Computed values

Task: estimate the PBEsol on HSE06 geometries result for the point defect Pt_{i} in 4H-silicon carbide (4H polytype, charge -1, spin 1/2, about C1 symmetry, nucleus: Si with 4 C at 1.79 to 1.90 Å, 2.75 Å from the atom with the most spin) (remark: the isotropic part lacks core polarization).
Answer: A_iso(²⁹Si) -47.7 MHz and axial component b of the ²⁹Si hyperfine tensor (A∥ = a + 2b) -0.96 MHz

Task: estimate the r2SCAN on HSE06 geometries result for the Ga_{Si}-Mn_{i} complex in silicon-I (charge 0, spin 2, about Cs symmetry, nucleus: Si with 4 Si at 2.34 to 2.43 Å and 1 Mn at 2.45 Å, 2.45 Å from the atom with the most spin) (remark: the isotropic part lacks core polarization).
Answer: A_iso(²⁹Si) 11.7 MHz and axial component b of the ²⁹Si hyperfine tensor (A∥ = a + 2b) 1.47 MHz

Task: estimate the DD-PBE0 on HSE06 geometries result for the point defect Ni_{Hf} in hafnon (hafnium silicate) (charge -2, spin 1, about C2v symmetry, nucleus: Si with 4 O at 1.61 to 1.63 Å, 2.71 Å from the atom with the most spin) (remark: the isotropic part lacks core polarization).
Answer: A_iso(²⁹Si) 1.76 MHz and axial component b of the ²⁹Si hyperfine tensor (A∥ = a + 2b) -0.68 MHz

Task: estimate the PBEsol on HSE06 geometries result for C on N's site next to Si on N's site in beta-Si3N4 (space group P63/m) (charge -1, spin 1/2, on the N site with 3 Si at a mean 1.73 Å and the N site with 3 Si at a mean 1.73 Å, about C1 symmetry, nucleus: Si with 1 C at 1.95 Å and 3 Si at 2.11 to 2.19 Å, part of the defect, 2.11 Å from the atom with the most spin) (remark: this charge is never the stable one; the isotropic part lacks core polarization).
Answer: A_iso(²⁹Si) -52.3 MHz and axial component b of the ²⁹Si hyperfine tensor (A∥ = a + 2b) -6.89 MHz